WGeSi (space group C2/m); r²SCAN; D_calc: 11.08 g/cm3; mean nearest-neighbor separation: 2.627 angstrom; lattice parameter a: 8.624 angstrom; b lattice parameter: 3.268 angstrom; c lattice constant: 6.541 angstrom; conventional-cell β: 112.2 deg
HfTiPt2W2 (space group Imm2); r²SCAN; D_calc: 15.85 g/cm3; mean nearest-neighbor separation: 2.704 angstrom; lattice parameter a: 5.070 angstrom; b lattice parameter: 5.277 angstrom; c lattice constant: 7.705 angstrom; mean distance d_avg of the 6 nearest atoms from the Pt site: 2.651 angstrom
Cs3LaSc2S6 (space group Cm); r²SCAN; D_calc: 4.017 g/cm3; mean nearest-neighbor separation: 2.848 angstrom; lattice parameter a: 6.966 angstrom; b lattice parameter: 12.06 angstrom; c lattice constant: 8.398 angstrom; conventional-cell β: 106.1 deg
CaCu2SiO4 (space group I-42m); r²SCAN; D_calc: 4.628 g/cm3; mean nearest-neighbor separation: 1.836 angstrom; lattice parameter a: 5.048 angstrom; mean distance d_avg of the 3 nearest atoms from the O site: 1.912 angstrom
CaAuPtGe2 (space group I-4m2); GGA-PBEsol; D_calc: 9.888 g/cm3; mean nearest-neighbor separation: 2.674 angstrom; lattice parameter a: 4.402 angstrom; c lattice constant: 10.01 angstrom; mean distance d_avg of the 4 nearest atoms from the Au site: 2.536 angstrom
BePb2SnTe4 (space group P2/m); r²SCAN; D_calc: 7.205 g/cm3; mean nearest-neighbor separation: 2.945 angstrom; lattice parameter a: 7.517 angstrom; b lattice parameter: 4.425 angstrom; c lattice constant: 7.692 angstrom; conventional-cell β: 108.5 deg
Na2PbGeTe3Se (space group Cm); r²SCAN; D_calc: 5.376 g/cm3; mean nearest-neighbor separation: 2.683 angstrom; lattice parameter a: 7.873 angstrom; b lattice parameter: 11.31 angstrom; c lattice constant: 6.554 angstrom; conventional-cell β: 123.5 deg
RbScZnBrCl5 (space group P1); HSE; D_calc: 2.720 g/cm3; mean nearest-neighbor separation: 2.590 angstrom; lattice parameter a: 6.482 angstrom; b lattice parameter: 6.577 angstrom; c lattice constant: 7.451 angstrom; mean bond length at the Br site for 2-fold coordination: 2.639 angstrom
Ti3NbPdPt (space group I4/mmm); r²SCAN; D_calc: 9.248 g/cm3; mean nearest-neighbor separation: 2.734 angstrom; lattice parameter a: 4.565 angstrom; c lattice constant: 18.54 angstrom; mean bond length at the Pd site for 14-fold coordination: 2.929 angstrom; mean bond length at the Pt site for 14-fold coordination: 2.934 angstrom
La2Co2SnSi (space group P4mm); r²SCAN; D_calc: 6.684 g/cm3; mean nearest-neighbor separation: 2.673 angstrom; lattice parameter a: 4.431 angstrom; c lattice constant: 6.864 angstrom; mean distance d_avg of the 4 nearest atoms from the Sn site: 2.651 angstrom
BeAg2SnSe4 (space group I-4); r²SCAN; D_calc: 5.584 g/cm3; mean nearest-neighbor separation: 2.387 angstrom; lattice parameter a: 5.992 angstrom; c lattice constant: 10.92 angstrom; mean distance d_avg of the 4 nearest atoms from the Be site: 2.244 angstrom
BaLuO2Cl (space group P4mm); r²SCAN; D_calc: 5.654 g/cm3; mean nearest-neighbor separation: 2.352 angstrom; lattice parameter a: 4.183 angstrom; c lattice constant: 6.373 angstrom; mean distance d_avg of the 4 nearest atoms from the Lu site: 2.187 angstrom
CdRhF6 (space group R-3); r²SCAN; D_calc: 4.994 g/cm3; mean nearest-neighbor separation: 1.956 angstrom; lattice parameter a: 5.125 angstrom; c lattice constant: 14.44 angstrom; mean distance d_avg of the 6 nearest atoms from the Cd site: 2.231 angstrom
Mg2AlTaO6 (space group Fm-3m); r²SCAN; D_calc: 5.404 g/cm3; mean nearest-neighbor separation: 2.017 angstrom; lattice parameter a: 7.567 angstrom; mean distance d_avg of the 12 nearest atoms from the Mg site: 2.676 angstrom
Pb2Zn3S3Se2 (space group R3m); r²SCAN; D_calc: 5.540 g/cm3; mean nearest-neighbor separation: 2.484 angstrom; lattice parameter a: 3.922 angstrom; c lattice constant: 58.36 angstrom; mean distance d_avg of the 4 nearest atoms from the Pb site: 2.943 angstrom
MgNbZn2 (space group Fm-3m); r²SCAN; D_calc: 6.364 g/cm3; mean nearest-neighbor separation: 2.760 angstrom; lattice parameter a: 6.373 angstrom; mean distance d_avg of the 8 nearest atoms from the Nb site: 2.760 angstrom